First-principles data

Formula; Symmetry; Method; ωLO,max [cm⁻¹]
monoclinic La(SeO4)F; C2/m; r2SCAN; 994
In4Se3S; P63mc; r2SCAN and r2SCAN+rVV10; 270